Computed values

1. PrRu3C2 [P6/mmm]: PET-OMat-S (machine-learned potential) mean atomic volume 13.0 A^3/atom
2. CoAg4 [P-1]: EAM (force field) mean atomic volume 15.9 A^3/atom
3. TaCu2 [Fd-3m]: r2SCAN (remark: doubtful: it includes the strain energy of another functional's geometry) ΔHf 0.16 eV per atom
4. Sr2PbSn3O9 [P4/mmm], under 4 GPa pressure: PBE mean atomic volume 13.6 A^3/atom
5. GaAl3P2As2 [P3m1]: r²SCAN+D3(BJ) average electron effective mass 0.31 m_0
6. MoIrSi [F-43m]: LDA ΔHf -0.28 eV per atom
7. LiFe6Ga4 [R-3m]: PBEsol density of states within about 0.4 eV of the Fermi energy 0.580 states/eV per atom, spin polarization near the Fermi level -32.60 %, largest on-site spin moment 1.970 μB
8. AgCoBiO4 [R-3]: PBE+U mean atomic volume 16.4 A^3/atom
9. TiSiGe [C2/m]: optB88-vdW density of states within about 0.4 eV of the Fermi energy 0.333 states/eV per atom
10. Cd2HgS3 [P3m1]: PBE (remark: doubtful) Hill-averaged Poisson ratio 0.355, polycrystalline shear wave velocity 1.758 km/s
11. NaAgSn [P63/mmc]: SevenNet-0 (machine-learned potential) elastic tensor component C44 9.45 GPa, Hill-averaged Poisson ratio 0.359, longitudinal acoustic velocity (polycrystalline average) 3.419 km/s, polycrystalline shear wave velocity 1.606 km/s, ΘD (elastic) 191.0 K
12. MnFeNiO4 [Imma], under 2.5 GPa pressure: PBEsol (remark: doubtful: the average over energy may be far from the value at the Fermi level itself, and can even change the other way) spin polarization near the Fermi level 66.22 %
13. PtCoSi [F-43m]: PBE ΔHf -0.12 eV per atom
14. Ti4CN3 [Pm-3m]: RPBE Hill-averaged Poisson ratio 0.198, longitudinal acoustic velocity (polycrystalline average) 10.04 km/s, polycrystalline shear wave velocity 6.166 km/s, ΘD (elastic) 944.8 K
15. Ba6PtSnO2 [P4/mmm]: LDA mean atomic volume 29.6 A^3/atom
16. Si2GeO6 [C222], (010) plane strained biaxially by -1%: r2SCAN average electron effective mass 0.54 m_0